tetragonal CaAu2GaGe [P4/nmm], (100) slab, 8.6 Å thick film; r2SCAN+SOC (remark: doubtful); density of states N(E) averaged over approximately EF ± 0.2 eV 0.492 states/eV per atom
CaPtZn3, (110) film, thickness ≈ 10 Å, indexed as {112} in the underlying tetragonal cell, Li substituted for the outermost Ca; HSE; density of states N(E) averaged over approximately EF ± 0.2 eV 0.301 states/eV per atom
Ta4ZnGaC2 [P-6m2]; HSE; density of states N(E) averaged over approximately EF ± 0.2 eV 0.291 states/eV per atom
LaCoNiAs2, (100) film, thickness: approx. 8 Å; GGA-PBEsol; density of states N(E) averaged over approximately EF ± 0.2 eV 0.822 states/eV per atom; spin polarisation in the vicinity of the Fermi level -13.41 %; highest spin magnetic moment among all atomic sites 0.528 μ_B
trigonal SrCaAu2Zn2 [P-3m1], (11-20) slab, 6.8 Å thick film; BEEF-vdW (remark: doubtful); density of states N(E) averaged over approximately EF ± 0.2 eV 0.625 states/eV per atom
cubic Ra2Sn [Fm-3m], (311) slab, 10.2 Å thick film; r²SCAN; density of states N(E) averaged over approximately EF ± 0.2 eV 0.920 states/eV per atom
tetragonal Ta3Te2 [I4/mmm]; rMS-RPBEl; density of states N(E) averaged over approximately EF ± 0.2 eV 0.485 states/eV per atom
cubic In [P4_132], (001) slab, 8.1 Å thick film; HSE (remark: doubtful); density of states N(E) averaged over approximately EF ± 0.2 eV 0.370 states/eV per atom
Y2NiGe6 [Amm2], (010) surface, 5.9 Å film; DFT-LDA; density of states N(E) averaged over approximately EF ± 0.2 eV 0.557 states/eV per atom
tetragonal TiTaSb [I4/mmm], (100) slab, 4.0 Å thick film; r²SCAN; density of states N(E) averaged over approximately EF ± 0.2 eV 1.295 states/eV per atom
cubic Ta2WMn [Fm-3m], (110) slab, 11.1 Å thick film; GGA-PBEsol; density of states N(E) averaged over approximately EF ± 0.2 eV 0.864 states/eV per atom; spin polarisation in the vicinity of the Fermi level 1.94 %; highest spin magnetic moment among all atomic sites 2.100 μ_B
rhombohedral Au2CuZn4 [R-3m], (0001) slab, 6.8 Å thick film; HSE (remark: doubtful); density of states N(E) averaged over approximately EF ± 0.2 eV 0.219 states/eV per atom
LaZnAl [Imm2], (100) surface, 6.9 Å film; GGA-PBEsol; density of states N(E) averaged over approximately EF ± 0.2 eV 0.848 states/eV per atom
tetragonal RhCo3 [P4/mmm]; DFT-LDA; density of states N(E) averaged over approximately EF ± 0.2 eV 1.575 states/eV per atom; avg. Fermi velocity vF 2.606 10⁵ m/s; spin polarisation in the vicinity of the Fermi level -16.09 %; highest spin magnetic moment among all atomic sites 1.559 μ_B
tetragonal Sc4SiPS2 [I-4m2], (100) slab, 5.2 Å thick film; HISS (remark: doubtful); density of states N(E) averaged over approximately EF ± 0.2 eV 0.339 states/eV per atom
Y2GeAs, (010) film, ≈11-Å-thick layer, indices in the ordered crystal's lattice basis; HSE; density of states N(E) averaged over approximately EF ± 0.2 eV 0.274 states/eV per atom